## Tl2PdF4 (C2/m)
r2SCAN + spin-orbit coupling results
valence spin splitting: 0.00 meV
valence spin splitting coefficient α: 0.00 eV Å
conduction spin splitting: 0.00 meV
conduction spin splitting coefficient α: 0.00 eV Å